Calculated properties

We ran HISS+SOC on a thin (100)-oriented layer of NiSiSe (with a thickness of about 8 Å) and found that its calculated band gap is 0.34 eV.
We ran r2SCAN+rVV10 on the (110) surface of Ti3FeRh2 (P4/mmm) (6.2 Å film) and found that its calculated band gap is 0.00 eV.
We ran TM on CsRbBr2F12 (R-3m, No. 166) and found that its calculated band gap is 4.14 eV.
When a sheet of Ti2CF2 (P-3m1) (3 layers) is calculated with rVV10, the calculated band gap is 0.00 eV.
We ran HSE06 on Sc2MnC2 (001) (C2/m, No. 12) (t_film = 10.8 Å) and found that its calculated band gap is 0.00 eV.
When WMo4S10 (Cm, No. 8) is calculated with HSE06+D3(BJ), the calculated band gap is 1.44 eV. In experiments on Mo0.8W0.2S2 (alloy), the optical gap is 1.82 eV (band-gap emission energy, mechanically exfoliated monolayer, photoluminescence).
We ran r2SCAN on WRu6Al5 (Cmmm, No. 65) and found that its calculated band gap is 0.00 eV.
We ran GAM on CsHgBrICl (P21/m) and found that its calculated band gap is 2.14 eV.
We ran HSE12+SOC on VIr5 (Cmmm, No. 65) and found that its calculated band gap is 0.00 eV.
When NaIrS2 (11-20) (P-3m1, No. 164) (t_film = 7.3 Å) is calculated with HISS, the calculated band gap is 1.71 eV.
We ran HSEsol on NiAlGe (110) (F-43m, No. 216) (t_film = 5.9 Å) and found that its calculated band gap is 0.00 eV.
We ran HSE06 on Pb5Se5S (C2/m, No. 12) and found that its calculated band gap is 0.00 eV.